[HSE] Zr7TaC4N4 [Pm]: DOS within ~0.4 eV of EF = 0.240 states/eV per atom
[GGA-PBEsol] SnGe11 [C222, #21], neutral vacant Ge site (site 1 of 5), cell size N_atoms = 24: DOS within ~0.4 eV of EF = 0.253 states/eV per atom
[HSE] Sc3ZrSn2 [P-4m2], neutral Sc-on-Zr antisite, 24-atom cell: DOS within ~0.4 eV of EF = 0.513 states/eV per atom
[GGA-PBEsol] Fe2CoPtNi8 [P2/m, #10], Zn-on-Fe substitution, 1/4 substitution: DOS within ~0.4 eV of EF = 1.117 states/eV per atom, spin polarisation in the vicinity of the Fermi level = -47.99 %, total magnetic moment per cell = 21.12 μ_B, largest local magnetic moment (spin contribution) = 2.780 μ_B
[HSE] Ti2C [P-3m1], neutral C vacancy, 27-atom cell: DOS within ~0.4 eV of EF = 0.569 states/eV per atom
[r²SCAN] Cr [Im-3m], Pd substituting for Cr, 1 in 32 (remark: doubtful: the cells may be in different spin or electronic states, so their differences needn't come from the stated change): DOS within ~0.4 eV of EF = 0.218 states/eV per atom
[HSE] Nb5Ru6Pt [C2/m, #12], Zr-on-Nb substitution (site 3 of 3), 1/10 substitution: DOS within ~0.4 eV of EF = 0.375 states/eV per atom
[r²SCAN] Ba2LaZrO6 [C2/m], neutral Ba vacancy, 30-atom cell (remark: doubtful: the cells may differ in a second way, such as a distortion that only some of them made, so their differences needn't come from the stated change): DOS within ~0.4 eV of EF = 0.863 states/eV per atom
[LDA] SrPtGa [P-6m2, #187], neutral vacant Ga site, cell size N_atoms = 24: DOS within ~0.4 eV of EF = 0.581 states/eV per atom
[r²SCAN] ZrPtSi [P63mc], neutral Pt vacancy, 36-atom cell: DOS within ~0.4 eV of EF = 0.239 states/eV per atom
[GGA-PBEsol] Ag5ZnSb [P4/mmm]: DOS within ~0.4 eV of EF = 0.339 states/eV per atom
[r²SCAN+rVV10] CdPb3S4 [Pm-3m, #221]: DOS within ~0.4 eV of EF = 0.087 states/eV per atom
[GGA-PBEsol] MgRu2Ge2 [I4/mmm], Mn substituting for Ru, 1 in 10: DOS within ~0.4 eV of EF = 0.469 states/eV per atom, spin polarisation in the vicinity of the Fermi level = -17.51 %, total magnetic moment per cell = 2.358 μ_B, largest local magnetic moment (spin contribution) = 2.648 μ_B
[HSEsol] ThSi2-type YSi2 [I41/amd], Ag substituting for Si, 25% Ag: DOS within ~0.4 eV of EF = 0.264 states/eV per atom
[r²SCAN+SOC] Sc4Au3Sn [R-3m, #166]: DOS within ~0.4 eV of EF = 0.650 states/eV per atom
[HSE03] Nb5GaSn2 [C2/c, #15]: DOS within ~0.4 eV of EF = 0.505 states/eV per atom
[GGA-PBEsol] W2Mo4C5Si [P3m1]: DOS within ~0.4 eV of EF = 0.349 states/eV per atom
[revTPSS] Sn4SiGe3 [Pmm2, #25]: DOS within ~0.4 eV of EF = 0.136 states/eV per atom
[r²SCAN+rVV10] Mn5Fe3 [Cmmm], neutral N interstitial, 32-atom cell (remark: doubtful: the result may owe much to the strain of another method's geometry): DOS within ~0.4 eV of EF = 0.953 states/eV per atom, spin polarisation in the vicinity of the Fermi level = -10.36 %, total magnetic moment per cell = 97.13 μ_B, largest local magnetic moment (spin contribution) = 3.380 μ_B
[LDA] TiW2NbSe8 [P-6m2, #187]: DOS within ~0.4 eV of EF = 0.367 states/eV per atom
[HSE] CaY2ZrAs4 [P2/m, #10]: DOS within ~0.4 eV of EF = 0.105 states/eV per atom
[r²SCAN] UPdIn [P-62m, #189], Ni-on-Pd substitution (next to 6 In and 3 U), 16.7% Ni substitution: DOS within ~0.4 eV of EF = 1.116 states/eV per atom, spin polarisation in the vicinity of the Fermi level = 53.69 %, total magnetic moment per cell = 15.58 μ_B, largest local magnetic moment (spin contribution) = 2.475 μ_B
[HSE] Ca2Pt3PdZn4 [P-4m2, #115], Li-on-Zn substitution (site 2 of 3), 1/16 substitution: DOS within ~0.4 eV of EF = 0.252 states/eV per atom
[r²SCAN] YV6Sn6 [P6/mmm, #191], Bi-on-Sn substitution (6-fold site), 1/18 substitution: DOS within ~0.4 eV of EF = 0.569 states/eV per atom
[HISS] Ba4SnP [P4/mmm, #123], neutral P-on-Sn antisite, cell size N_atoms = 24: DOS within ~0.4 eV of EF = 0.461 states/eV per atom
[GGA-PBEsol] La2Cu3Al [P63/mmc], neutral Cu-on-Al antisite, 36-atom cell: DOS within ~0.4 eV of EF = 0.562 states/eV per atom
[LDA] VNi12Ga3 [P4/mmm, #123]: DOS within ~0.4 eV of EF = 0.937 states/eV per atom, largest local magnetic moment (spin contribution) = 0.000 μ_B, spin polarisation in the vicinity of the Fermi level = -8.54 %
[GGA-PBEsol] Ba2MgSbO6 [Fm-3m, #225], P-on-Sb substitution, 1/4 substitution (remark: doubtful: the average over energy may be far from the value at the Fermi level itself, and can even change the other way): DOS within ~0.4 eV of EF = 0.546 states/eV per atom
[GGA-PBEsol] Ra2CuPoO6 [Fm-3m, #225], Se-on-Po substitution, 1/4 substitution: DOS within ~0.4 eV of EF = 0.556 states/eV per atom
[GGA-PBEsol] CaIrB [C2/m, #12]: DOS within ~0.4 eV of EF = 0.291 states/eV per atom
[MGGAC] Ta4AlC3 MAX phase, Na-on-Ta substitution (3-fold site), 12.5% Na substitution: DOS within ~0.4 eV of EF = 0.279 states/eV per atom
[GGA-PBEsol] MoNi5 [F-43m], V substituting for Mo, 12.5% V: DOS within ~0.4 eV of EF = 1.001 states/eV per atom